Simulation summary

With r²SCAN+rVV10, we obtain for a shorted capacitor of polar (Pca21) Hf0.5Zr0.5O2 (111) between Ru(0001) electrodes (6 cation planes thick, ordered alloy, hcp Ru strained to fit the film, abrupt single-domain model, polarization counted from cubic fluorite, polarized from bottom to top, with one added H atom just above cation plane 5 from the bottom (by its place in the cubic fluorite), one per 45 Å², neutral cell) (remark: not checked against measurements) a distance from the added H to the nearest O (after relaxation) of 0.97 Å and a distance from the added H to the nearest Hf (after relaxation) of 2.49 Å.